Simulation summary

| Compound | Space group | System | Theory | Remark | Result |
|---|---|---|---|---|---|
| Ni3AuSn2 | #164 | - | revPBE | - | DOS within ~0.2 eV of E_F 0.433 states/eV per atom |
| NaLi2Bi3S6 | #12 | +3% biaxial strain in the (010) plane | r2SCAN | without LO-TO splitting | highest optical phonon frequency at Γ 256 1/cm |
| Fe2Co3Ni3 | Pmmm | - | rev-vdW-DF2 | - | net magnetization 1.48 μB/atom |
| ordered Mg0.75Cd0.125Zn0.125O | #123 | -2% uniaxial strain along [001] | SevenNet-l3i5 (machine-learned potential) | - | mean atomic volume 10.3 A^3/atom |
| ordered In0.5Al0.5P0.75As0.25 | #160 | -3.6% biaxial strain in the (0001) plane | RPBE | - | m_h* (harmonic average over directions) 0.253 m₀ |
| ordered CsPbCl1.5I0.5Br | #25 | -1% biaxial strain in the (001) plane | PET-MAD-S 1.6 (machine-learned potential) | - | mean atomic volume 40.0 A^3/atom |
| TiS2 | #164 | +1.5% uniaxial strain along [11-20] | LDA | - | ⟨v_F⟩ 3.434 10⁵ m/s; E_strained − E_unstrained 1.839 meV/atom; applied uniaxial stress (σ > 0 for tension) 2.271 GPa |
| ordered CdS0.5Se0.5 | #123 | +2% biaxial strain in the (001) plane, other dimensions held | WC | doubtful | DOS within ~0.2 eV of E_F 0.122 states/eV per atom |
| S | P3121 | +2.4% biaxial strain in the (11-20) plane | PBE+D3(BJ) | - | lowest optical phonon frequency at Γ (imaginary shown as negative) 121.9 1/cm |
| R8 Ge | #148 | +1.6% biaxial strain in the (0001) plane | PBE | - | strain perpendicular to the (0001) plane -0.973 % |
| AgCoTi2F11 | #12 | - | PBE+U | - | cell parameter a 9.030 Å; lattice parameter b 6.730 Å; lattice parameter c 7.467 Å; interaxial angle β in the conventional cell 115.1 deg |
| VWN2 | P3m1 | - | PBE | - | net magnetization 0.16 μB/atom |
| CaHgH3F | Amm2 | - | PBE+D3 | doubtful: it includes the strain energy of another functional's geometry | ΔE_f -0.67 eV atom⁻¹ |
| HfRe2 | #194 | - | PBE | - | DOS within ~0.4 eV of E_F 0.864 states/eV per atom |
| MnFePt | P3m1 | - | LDA | - | DOS within ~0.2 eV of E_F 1.314 states/eV per atom; ⟨v_F⟩ 3.218 10⁵ m/s |
| PbHgSeTe | #186 | - | HSE06 | - | calculated direct band gap 1.031 eV |
| AlBNP | P3m1 | +2% biaxial strain in the (0001) plane | PBE | - | calculated E_gap 1.21 eV |
| NiCu5Al2 | #166 | -3% biaxial strain in the (11-20) plane, other dimensions held | MACE-MPA-0 (machine-learned potential) | - | E_strained − E_unstrained 25.81 meV/atom; average in-plane stress (tensile positive) -12.28 GPa |
| La2BiAlO6 | #123 | - | PET-OMat-S (machine-learned potential) | without LO-TO splitting | highest optical phonon frequency at Γ 773 1/cm |
| AgCuHgI4 | #16 | +0.8% biaxial strain in the (100) plane | PBE | - | cell parameter a 6.216 Å; lattice parameter b 6.473 Å; lattice parameter c 6.589 Å; ρ 5.510 g/cm³; ⟨d_NN⟩ 2.705 Å; shortest Cu–neighbor distance in the first coordination shell 2.636 Å |
| ordered W0.8Mo0.2N | #187 | +3% uniaxial strain along [0001] | PBEsol | - | mean atomic volume 10.2 A^3/atom |
| HfMo2TiO8 | P2/m | +1.5% uniaxial strain along [001] | HSE06 | - | maximum local spin moment 1.075 Bohr magnetons |
| CdBi2O6 | #12 | - | PBEsol | - | ΔE_f -0.86 eV atom⁻¹ |
| Ta4NiAl11 | C222 | -2% biaxial strain in the (001) plane | SevenNet-0 (machine-learned potential) | - | mean atomic volume 15.4 A^3/atom |